crystal  space group  case  functional  remark  result
monoclinic ZrO₂  -  defect pair of substitutional nitrogen on the oxygen site and substitutional silicon on the zirconium site, charge 0, spin 1/2, on the O site with 4 Zr at a mean 2.21 Å, about C1 symmetry, nucleus: N with 1 Si at 1.77 Å and 3 Zr at 2.42 to 2.86 Å, part of the defect and with the most spin  r2SCAN on HSE06 geometries  this charge is never the stable one; in a test radical the isotropic part was over 25% off the all-electron value  a_iso(¹⁴N) 48.8 MHz; nitrogen-14 anisotropic hyperfine parameter (A∥ − a)/2 35.8 MHz
wurtzite GaN  P6₃mc, no. 186  defect pair of substitutional tin on the gallium site and a vacancy on the gallium sublattice, charge +1, spin 3/2, about Cs symmetry, nucleus: N with 3 Ga at 1.93 to 1.94 Å, with the most spin, mean of 2 alike  HSE  the ground state is unsure  a_iso(¹⁴N) 11.9 MHz; nitrogen-14 anisotropic hyperfine parameter (A∥ − a)/2 13.0 MHz; ¹⁴N nuclear quadrupole coupling constant 4.34 MHz; asymmetry of the EFG tensor 0.03; Voronoi atomic spin population ρ 0.866 electrons; l = 0 projected spin population in the atom's PAW sphere 0.024 electrons
h-BN  P6₃/mmc, no. 194  defect pair of substitutional aluminum on the boron site and a vacancy on the nitrogen sublattice, at the measured lattice, charge 0, spin 1/2, about C2 symmetry, nucleus: N with 3 B at 1.44 to 1.45 Å, 3.78 Å from the atom with the most spin, mean of 2 alike  PBEsol on HSE06 geometries  -  a_iso(¹⁴N) 0.91 MHz; nitrogen-14 anisotropic hyperfine parameter (A∥ − a)/2 0.18 MHz; ¹⁴N nuclear quadrupole coupling constant 0.02 MHz; Voronoi atomic spin population ρ 0.002 electrons
wurtzite AlN  P6₃mc, no. 186  defect pair of substitutional boron on the aluminum site and substitutional sulfur on the nitrogen site, charge 0, spin 1/2, about Cs symmetry, nucleus: N with 1 B at 1.60 Å and 3 Al at 1.90 to 1.93 Å, 1.6 Å from the atom with the most spin, mean of 2 alike  r2SCAN on HSE06 geometries  this charge is never the stable one; in a test radical the isotropic part was over 25% off the all-electron value  a_iso(¹⁴N) 18.5 MHz; nitrogen-14 anisotropic hyperfine parameter (A∥ − a)/2 1.69 MHz
MgO  Fm3̄m, no. 225  defect pair of substitutional nitrogen on the oxygen site and substitutional sodium on the magnesium site, charge 0, spin 1, about C2v symmetry, nucleus: N with 5 Mg at 2.19 to 2.22 Å and 1 Na at 2.24 Å, part of the defect and with the most spin  PBEsol on HSE06 geometries  -  a_iso(¹⁴N) 10.0 MHz; nitrogen-14 anisotropic hyperfine parameter (A∥ − a)/2 -16.3 MHz; ¹⁴N nuclear quadrupole coupling constant -6.06 MHz; Voronoi atomic spin population ρ 1.362 electrons
β-Si₃N₄  -  defect pair of substitutional magnesium on the silicon site and substitutional titanium on the silicon site, charge -1, spin 1/2, about C1 symmetry, nucleus: N with 2 Si at 1.74 Å and 1 Mg at 2.02 Å, with the most spin  r2SCAN on HSE06 geometries  in a test radical the isotropic part was over 25% off the all-electron value  a_iso(¹⁴N) 42.6 MHz; nitrogen-14 anisotropic hyperfine parameter (A∥ − a)/2 33.9 MHz
HfZrO₄  Pc, no. 7  defect pair of substitutional nitrogen on the oxygen site and substitutional yttrium on the zirconium site, polar orthorhombic phase, Hf and Zr in alternate (001) planes, charge +3, spin 1/2, on the O site with 1 Hf and 2 Zr at a mean 2.11 Å, about C1 symmetry, nucleus: N with 2 O at 1.33 to 1.35 Å, 2 Hf at 2.25 to 2.72 Å and 1 Y at 2.35 Å, part of the defect and with the most spin  DD-PBE0 on HSE06 geometries  -  a_iso(¹⁴N) 27.8 MHz; nitrogen-14 anisotropic hyperfine parameter (A∥ − a)/2 33.6 MHz; ¹⁴N nuclear quadrupole coupling constant 4.83 MHz; Voronoi atomic spin population ρ 0.536 electrons
A-type La₂O₃  -  defect pair of substitutional fluorine on the oxygen site and substitutional nitrogen on the oxygen site, charge -1, spin 1/2, on the O site with 6 La at a mean 2.73 Å and the O site with 4 La at a mean 2.39 Å, about Cs symmetry, nucleus: N with 4 La at 2.30 to 2.40 Å, part of the defect, 4.63 Å from the atom with the most spin  HSE  this charge is never the stable one; the defect's images may have set the spin's place  a_iso(¹⁴N) 0.67 MHz; nitrogen-14 anisotropic hyperfine parameter (A∥ − a)/2 1.74 MHz; ¹⁴N nuclear quadrupole coupling constant 0.94 MHz; asymmetry of the EFG tensor 0.72; Voronoi atomic spin population ρ 0.060 electrons; l = 0 projected spin population in the atom's PAW sphere 0.001 electrons